DFT results

α-quartz SiO$_2$(10-10) with 7.6 vicinal silanols per nm², etch step (*O)Si(OH)3 + H2O(g) + H2O(g) → *OH + H2O(g) + Si(OH)4(g) (H2O breaking the last Si-O back bond, with a second H2O as the proton's relay; once the site has reacted with 2 H2O), 1.31 nm² cell
functional: HSE06-D3(BJ)//r2SCAN+rVV10
remark: other bonds change too
calculated E$_{LUMO}$ − E$_{HOMO}$ of the reacted thin slab (surface states counted, any gas product removed): 7.44 eV
vacuum-referenced energy of the slab's highest occupied state after reaction and desorption of any volatile product: -9.07 eV
lowest unoccupied orbital energy ε$_{LUMO}$ of the slab relative to E$_{vac}$ (post-step, any volatile product removed): -1.63 eV

Ge(100)-(2×1), with one H on each dimer atom, etch step (*Ge)2(*GeH)Ge(OH) + H2O(g) → (*Ge)2Ge(OH)2 + *GeH2 (H2O breaking the Ge-Ge dimer bond), 1.28 nm² cell
functional: HSE06-D3(BJ)//r2SCAN+rVV10
remark: its k-points omit Γ, so the gap may be too wide
calculated initial thin-slab band gap including surface states: 1.75 eV
E$_{HOMO}$ − E$_{vac}$ of the slab before reaction: -5.12 eV
LUMO level of the slab before the etch step (E$_{vac}$ = 0): -3.37 eV
calculated electronic band gap of the thin slab in the transition structure, with surface states included: 1.78 eV
calculated E$_g$ of the thin slab with adsorbed products, surface states included: 1.83 eV

hydrogen-terminated silicon (110) with one Si-H bond per top-layer atom, etch step (*Si)(*SiH)2SiF + HF(g) + NH3(g) → (*SiH)2SiF2 + *SiH + NH3(g) (HF breaking the Si-Si back bond, with NH3 as the proton's relay), 1.25 nm² cell
functional: HSE06-D3(BJ)//r2SCAN+rVV10
remark: its k-points omit Γ, so the gap may be too wide
calculated initial thin-slab band gap including surface states: 2.51 eV
E$_{HOMO}$ − E$_{vac}$ of the slab before reaction: -5.69 eV
LUMO level of the slab before the etch step (E$_{vac}$ = 0): -3.18 eV
calculated E$_{LUMO}$ − E$_{HOMO}$ of the reacted thin slab (surface states counted, any gas product removed): 2.55 eV
vacuum-referenced energy of the slab's highest occupied state after reaction and desorption of any volatile product: -5.94 eV
lowest unoccupied orbital energy ε$_{LUMO}$ of the slab relative to E$_{vac}$ (post-step, any volatile product removed): -3.39 eV

Si$_{0.5}$Ge$_{0.5}$(100)-2×1 with one H saturating the dangling bond of each dimer atom, etch step (*Si)SiH3 → *SiH + SiH2(g) (SiH2 leaving; once the site has reacted with 2 H2), at the Si that starts bonded to H at 1.48, H at 1.49, H at 1.49 and Si at 2.35 Å, whose 1.48 Å bond breaks, whose 2.35 Å bond breaks, 1.22 nm² cell
functional: HSE06-D3(BJ)//r2SCAN+rVV10
remark: its k-points omit Γ, so the gap may be too wide; may include the relief of strain in an etched pit; one random arrangement of the alloy
calculated E$_{LUMO}$ − E$_{HOMO}$ of the reacted thin slab (surface states counted, any gas product removed): 2.23 eV
vacuum-referenced energy of the slab's highest occupied state after reaction and desorption of any volatile product: -5.29 eV
lowest unoccupied orbital energy ε$_{LUMO}$ of the slab relative to E$_{vac}$ (post-step, any volatile product removed): -3.06 eV

pristine AlAs(110), reaction Zn(C2H5)2(g) → ZnC2H5* + C2H5* (dissociative adsorption; ZnC2H5 goes to the As atom and C2H5 to the Al atom) at two bonded surface atoms (bare Al and bare As), 1.36 nm² cell
functional: HSE06-D3(BJ)//r2SCAN+rVV10
remark: its k-points omit Γ, so the gap may be too wide
calculated band gap of the thin slab before the reaction step (surface states included): 2.20 eV
E$_{HOMO}$ − E$_{vac}$ of the slab before the reaction step: -6.00 eV
vacuum-aligned lowest empty level of the slab before the surface reaction: -3.80 eV
calculated thin-slab E$_g$ including surface states in the adsorbed-product state: 2.23 eV

NH$_2$/OH/NH-terminated a-Si$_2$N$_2$O (1.7, 3.4 and 3.4 groups/nm², respectively), etch step (*O)Si(OH)3 + H2O(g) + H2O(g) → *OH + H2O(g) + Si(OH)4(g) (H2O breaking the last Si-O back bond, with a second H2O as the proton's relay; once the site has reacted with 2 H2O), at the Si that starts bonded to O at 1.62, O at 1.63, O at 1.63 and O at 1.68 Å, whose 1.68 Å bond breaks, 1.18 nm² cell
functional: HSE06-D3(BJ)//r2SCAN+rVV10
remark: its edge-sharing tetrahedra may be unusually reactive; one patch of a glass that a learned potential made; one site of one small amorphous model; the surface is metastable, as it has a lower form
calculated E$_{LUMO}$ − E$_{HOMO}$ of the reacted thin slab (surface states counted, any gas product removed): 5.17 eV
vacuum-referenced energy of the slab's highest occupied state after reaction and desorption of any volatile product: -6.16 eV
lowest unoccupied orbital energy ε$_{LUMO}$ of the slab relative to E$_{vac}$ (post-step, any volatile product removed): -0.98 eV

4H-SiC(000-1) with all other surface sites terminated by H, reaction F* + H* → HF(g) (recombinative desorption) at two neighbouring top atoms (C-F and C-H), 0.98 nm² cell
functional: r2SCAN+rVV10
remark: its k-points omit Γ, so the gap may be too wide
calculated band gap of the thin slab before the reaction step (surface states included): 3.18 eV
calculated thin-slab band gap with surface states for the activated complex: 0.14 eV
calculated thin-slab band gap with surface states for the product surface after any gaseous product has desorbed: 1.24 eV

pristine InP(110), reaction SbH3(g) → SbH2* + H* (dissociative adsorption; SbH2 goes to the In atom and H to the P atom) at two bonded surface atoms (bare In and bare P), 1.47 nm² cell
functional: r2SCAN+rVV10
remark: its k-points omit Γ, so the gap may be too wide
calculated band gap of the thin slab before the reaction step (surface states included): 1.96 eV
calculated thin-slab band gap with surface states for the activated complex: 1.96 eV
calculated thin-slab E$_g$ including surface states in the adsorbed-product state: 1.98 eV

NH$_2$/NH-terminated a-Si$_3$N$_4$ (4.3 NH$_2$ nm⁻², 4.3 NH nm⁻²), etch step (*N)2(*NH)Si(OH) + H2O(g) → (*N)2Si(OH)2···*NH2 (H2O adding across the Si-N back bond (to *NH)), at the Si that starts bonded to O at 1.64, N at 1.71, N at 1.79 and N at 1.86 Å, 1.16 nm² cell
functional: r2SCAN+rVV10
remark: one patch of a glass that a learned potential made; one site of one small amorphous model; the surface is metastable, as it has a lower form
calculated initial thin-slab band gap including surface states: 3.83 eV